Simulation summary

BrCl (Cmcm), neutral vacant Br site (Vac_{Br}), 32-atom simulation cell
functional: r2SCAN+D3(BJ)
average outward relaxation of the first-neighbor shell around the defect: -0.239 angstrom
maximum host-atom displacement: 0.246 angstrom

LaAl3Si (I4mm), neutral Al-on-Si antisite, 25-atom cell
functional: r2SCAN meta-GGA
average outward relaxation of the first-neighbor shell around the defect: 0.044 angstrom
maximum host-atom displacement: 0.050 angstrom

Y₄AsP₂ (P2₁/m), neutral vacant P site (Vac_{P}), 28-atom simulation cell
functional: r2SCAN meta-GGA
average outward relaxation of the first-neighbor shell around the defect: -0.017 angstrom
maximum host-atom displacement: 0.278 angstrom

NaAg₂SbBr₆ (R3), neutral vacant Br site (Vac_{Br}) (site 1 of 2), 30-atom simulation cell
functional: r2SCAN meta-GGA
average outward relaxation of the first-neighbor shell around the defect: 0.149 angstrom
maximum host-atom displacement: 0.548 angstrom

Ta₂RuCo₃ (P6₃/mmc), neutral vacant Co site (Vac_{Co}), 36-atom simulation cell
functional: DFT (PBEsol)
average outward relaxation of the first-neighbor shell around the defect: -0.093 angstrom
maximum host-atom displacement: 0.145 angstrom

Mg₃HfPd₄ (P4/mmm), neutral vacant Hf site (Vac_{Hf}), 32-atom simulation cell
functional: r2SCAN meta-GGA
average outward relaxation of the first-neighbor shell around the defect: 0.011 angstrom
maximum host-atom displacement: 0.119 angstrom

Ta₃Mo (P1̄), neutral Ta on the Mo site (Ta_{Mo}), 32-atom simulation cell
functional: r2SCAN meta-GGA
average outward relaxation of the first-neighbor shell around the defect: 0.038 angstrom
maximum host-atom displacement: 0.047 angstrom

Ti₄SnSiN₂ (P6̄m2), neutral Si on the Sn site (Si_{Sn}), 32-atom simulation cell
functional: r2SCAN meta-GGA
average outward relaxation of the first-neighbor shell around the defect: -0.031 angstrom
maximum host-atom displacement: 0.064 angstrom

MoBr₃ (Pmmn), neutral vacant Mo site (Vac_{Mo}), 32-atom simulation cell
functional: rVV10
average outward relaxation of the first-neighbor shell around the defect: -0.046 angstrom
maximum host-atom displacement: 0.257 angstrom

CsAgF₃ (Cmmm), neutral vacant Cs site (Vac_{Cs}), 30-atom simulation cell
functional: r2SCAN meta-GGA
average outward relaxation of the first-neighbor shell around the defect: 0.064 angstrom
maximum host-atom displacement: 0.097 angstrom

V₃C₂Si (P6₃/mmc), neutral vacant vanadium site (Va_{V}) (6-fold site), 48-atom simulation cell
functional: r2SCAN meta-GGA
average outward relaxation of the first-neighbor shell around the defect: 0.013 angstrom
maximum host-atom displacement: 0.057 angstrom

SnPt₃S₄Se₄ (P3̄m1), neutral Sn on the S site (Sn_{S}) (site 1 of 2), 36-atom simulation cell
functional: r2SCAN+D3(BJ)
average outward relaxation of the first-neighbor shell around the defect: 0.074 angstrom
maximum host-atom displacement: 0.183 angstrom

Zr₃Ta₄C₇ (P1), neutral vacant C site (Vac_{C}) (site 3 of 7), 42-atom simulation cell
functional: r2SCAN meta-GGA
average outward relaxation of the first-neighbor shell around the defect: 0.116 angstrom
maximum host-atom displacement: 0.159 angstrom

La₂Ni₂AsP (P6̄m2), neutral vacant Ni site (Vac_{Ni}) (next to 3 P), 24-atom simulation cell
functional: DFT (PBEsol)
average outward relaxation of the first-neighbor shell around the defect: 0.090 angstrom
maximum host-atom displacement: 0.090 angstrom

Ti₁₂InSn₃ (Pmmm), neutral vacant Sn site (Vac_{Sn}) (site 1 of 2), 32-atom simulation cell
functional: r2SCAN meta-GGA
average outward relaxation of the first-neighbor shell around the defect: -0.051 angstrom
maximum host-atom displacement: 0.093 angstrom

Ti5Pt3 (P-4m2), neutral Ti vacancy (6-fold site), 32-atom cell
functional: r2SCAN meta-GGA
remark: doubtful: the result may have an error that comes from the set-up or the analysis
average outward relaxation of the first-neighbor shell around the defect: 0.034 angstrom

TaNb₃P₄ (Cm), neutral vacant Nb site (Vac_{Nb}) (site 1 of 3), 24-atom simulation cell
functional: r2SCAN meta-GGA
average outward relaxation of the first-neighbor shell around the defect: -0.013 angstrom
maximum host-atom displacement: 0.070 angstrom

La2Ir4InAs3 (P-4m2), neutral As vacancy (5-fold site), 30-atom cell
functional: r2SCAN meta-GGA
average outward relaxation of the first-neighbor shell around the defect: 0.054 angstrom
maximum host-atom displacement: 0.584 angstrom

ZrCuSiP (P4/nmm), neutral P-on-Si antisite, 32-atom cell
functional: r2SCAN meta-GGA
average outward relaxation of the first-neighbor shell around the defect: -0.002 angstrom
maximum host-atom displacement: 0.031 angstrom

Nb₅Si₄ (P6₃/mcm), neutral vacant Nb site (Vac_{Nb}) (7-fold site), 36-atom simulation cell
functional: r2SCAN meta-GGA
average outward relaxation of the first-neighbor shell around the defect: -0.119 angstrom
maximum host-atom displacement: 0.264 angstrom

Li₂YScSe₄ (P2/m), neutral vacant Li site (Vac_{Li}) (site 1 of 2), 32-atom simulation cell
functional: r2SCAN meta-GGA
average outward relaxation of the first-neighbor shell around the defect: 0.045 angstrom
maximum host-atom displacement: 0.050 angstrom

BaCuCrAs₂ (I4̄m2), neutral vacant Cr site (Vac_{Cr}), 25-atom simulation cell
functional: r2SCAN meta-GGA
average outward relaxation of the first-neighbor shell around the defect: 0.027 angstrom
maximum host-atom displacement: 0.148 angstrom

CaF₂ (P6̄2m), neutral vacant F site (Vac_{F}) (11-fold site), 54-atom simulation cell
functional: HSE06 hybrid DFT
average outward relaxation of the first-neighbor shell around the defect: 0.012 angstrom
maximum host-atom displacement: 0.071 angstrom

HfPtNiZn (I4̄m2), neutral Hf on the Pt site (Hf_{Pt}), 32-atom simulation cell
functional: r2SCAN meta-GGA
average outward relaxation of the first-neighbor shell around the defect: 0.031 angstrom
maximum host-atom displacement: 0.125 angstrom